DFT results

Q: What does PBEsol-1/2 give for chalcopyrite MgSiP2?
A: The offset of the smallest direct gap above the band gap calculated with PBEsol-1/2 is 0.00 eV.

Q: What does PBEsol-1/2 give for Pt2AgSe3 (P-3m1, #164)?
A: The offset of the smallest direct gap above the band gap calculated with PBEsol-1/2 is 0.13 eV.